| Compound | Space group | Theory | Volume [Å³ per atom] |
|---|---|---|---|
| Sr4As2HBr | R-3m | TPSS | 30 |